Calculated properties

low-density a-InGaZnO4 (ρ = 4.75 g/cm³), O atom (neighbours Ga at 1.82 Å (which has 4 O), In at 2.08 Å (5 O), In at 2.18 Å (5 O)), defect-free, quenched sample 1; r2SCAN ΔSCF (remark: not checked against measurements; a learned potential made the glass); XPS chemical shift ΔEb of the O 1s level relative to its mean in the defect-free film: 0.17 eV
pseudomorphic Ag on Rh(110); r2SCAN+rVV10; equibiaxial mismatch strain εxx = εyy relative to the film's own fcc (110) (tensile > 0): -7.1 %